First-principles data

Q: What does DFT (r2SCAN) give for Ta2Ni/AlN(000-1)?
A: The interface energy E_int is 2.65 J/m².

Task: estimate the DFT (r2SCAN) result for Y5Ge3/InP(100).
Answer: interface energy E_int -0.99 J/m²

Task: estimate the DFT (r2SCAN) result for TiGe2/ZnO(000-1).
Answer: interface energy E_int -0.59 J/m²

Task: estimate the DFT (r2SCAN) result for ScAg/AlGaSb2(001).
Answer: interface energy E_int -0.21 J/m²

Q: What does DFT (r2SCAN) give for VRh3/GaAs(100)?
A: The interface energy E_int is 0.56 J/m².

Q: What does DFT (r2SCAN) give for Nb3Rh/c-BN(001)?
A: The interface energy E_int is 3.14 J/m².

Q: What does DFT (r2SCAN) give for La3In on CdS(000-1)?
A: The interface energy E_int is -3.74 J/m².

Task: estimate the DFT (r2SCAN) result for Zr2Ag on c-BN(001).
Answer: interface energy E_int 2.17 J/m²

Task: estimate the DFT (r2SCAN) result for WN/c-BN(110).
Answer: interface energy E_int 2.03 J/m²

Task: estimate the DFT (r2SCAN) result for Pt3Sn on BP(110).
Answer: interface energy E_int 0.64 J/m²

Q: What does DFT (r2SCAN) give for PtSi on ZnS(001)?
A: The interface energy E_int is 1.03 J/m².

Q: What does DFT (r2SCAN) give for Ti5Si3 on Si(111), with segregated Pd?
A: The interface energy E_int is 0.64 J/m².

Task: estimate the DFT (r2SCAN) result for Ti5Si3/InGaP2(110).
Answer: interface energy E_int 0.22 J/m²

Q: What does DFT (r2SCAN) give for ErAs/BeTe(110)?
A: The interface energy E_int is -0.21 J/m².

Q: What does DFT (r2SCAN) give for YPt2/BAs(001)?
A: The interface energy E_int is 0.54 J/m².

Task: estimate the DFT (r2SCAN) result for V2C/AlN(0001).
Answer: interface energy E_int 2.85 J/m²

Q: What does DFT (r2SCAN) give for Ni3Sn4/In2AsP(001)?
A: The interface energy E_int is 0.79 J/m².

Task: estimate the DFT (r2SCAN) result for Mo2C/Ga2AsSb(001).
Answer: interface energy E_int 1.55 J/m²

Task: estimate the DFT (r2SCAN) result for HfN on GaP(001).
Answer: interface energy E_int 1.27 J/m²

Task: estimate the DFT (r2SCAN) result for V3B2/SiGe(110).
Answer: interface energy E_int 0.97 J/m²

Task: estimate the DFT (r2SCAN) result for Tb on CdS(10-10).
Answer: interface energy E_int -4.41 J/m²

Task: estimate the DFT (r2SCAN) result for TiC on AlGaSb2(001).
Answer: interface energy E_int 1.10 J/m²

Task: estimate the DFT (r2SCAN) result for ScP/AlSb(001).
Answer: interface energy E_int 0.86 J/m²

Q: What does DFT (r2SCAN) give for Lu3Si5 on Si(001), with segregated C?
A: The interface energy E_int is 1.03 J/m².

Q: What does DFT (r2SCAN) give for BePd/O-terminated diamond(100)?
A: The interface energy E_int is -3.13 J/m².

Task: estimate the DFT (r2SCAN) result for Mo3Ga/AlAs(001).
Answer: interface energy E_int 1.55 J/m²

Task: estimate the DFT (r2SCAN) result for NbNi3 on Si(110).
Answer: interface energy E_int -0.11 J/m²

Task: estimate the DFT (r2SCAN) result for NiSi/Si(110), with Ga segregated at the interface.
Answer: interface energy E_int 1.23 J/m²

Q: What does DFT (r2SCAN) give for CaAu5/GaN(10-10)?
A: The interface energy E_int is 0.44 J/m².

Task: estimate the DFT (r2SCAN) result for Sc5Si3/CdTe(001).
Answer: interface energy E_int -0.24 J/m²

Q: What does DFT (r2SCAN) give for Eu on Ge(001)?
A: The interface energy E_int is -1.93 J/m².

Task: estimate the DFT (r2SCAN) result for TaRh3 on Ga2AsP(001).
Answer: interface energy E_int 0.15 J/m²